We ran r²SCAN on hexagonal Co1 Si1 Th1 in P6₃/mmc and found that its maximum local magnetic moment is 0.80 μ_B, its magnetic polarization J is 0.13 T, its abs(P(EF)) is 31 % and its min(E_non-FM) − EFM is 5.2 meV per magnetic atom.

When cubic Ga1 Mn2 Ti1 in Fm3̄m is calculated with r²SCAN, the maximum local magnetic moment is 3.21 μ_B, the magnetic polarization J is 0.98 T and the abs(P(EF)) is 26 %.

When hexagonal Cu1 Na1 P1 in P6₃/mmc is calculated with r2SCAN+rVV10 (remark: the magnetic order is undecided), the maximum local magnetic moment is 0.08 μ_B, the magnetic polarization J is 0.05 T, the abs(P(EF)) is 2 % and the min(E_non-FM) − EFM is 1 meV per magnetic atom.

When ThMn2Si2 in I4/mmm is calculated with r²SCAN, the maximum local magnetic moment is 3.35 μ_B, the magnetic polarization J is 0.00 T, the abs(P(EF)) is 0.0 % and the min(E_non-FM) − EFM is -106 meV per magnetic atom. As measured, it has an ordered moment of 1.75 μB (tetragonal, for Mn).